Computed values

According to HISS, an O vacancy with 2 neighboring O replaced by 2 N, near the a-Al<sub>2</sub>O<sub>3</sub>/a-InGaZn<sub>4</sub>O<sub>7</sub> interface (within non-crystalline Al<sub>2</sub>O<sub>3</sub>, 0.2 Å from interface no. 1) (remark: one site in one model; one charge is only metastable; the glass itself may hold the carrier; includes a wider rearrangement of the stack; the same calculation in HSE06 missed its lab check) has a transition level above valence band of amorphous InGaZn4O7 (0/-1) of 3.89 eV, a transition level above valence band of amorphous InGaZn4O7 (0/-2) of 3.90 eV and a transition level above valence band of amorphous InGaZn4O7 (-1/-2) of 3.91 eV.
According to HISS, an O vacancy near the interface of amorphous HfO2 on amorphous InGaZn4O7 (2.9 Å into the amorphous InGaZn4O7 from interface 2, at a site bonded to 1 Ga + 3 Zn) (remark: one site in one model; one charge is only metastable; the glass itself may hold the carrier; a lower structure may be missing; the same calculation in HSE06 missed its lab check) has a transition level above valence band of amorphous InGaZn4O7 (+2/+1) of 3.84 eV and a transition level above valence band of amorphous InGaZn4O7 (+2/0) of 3.62 eV.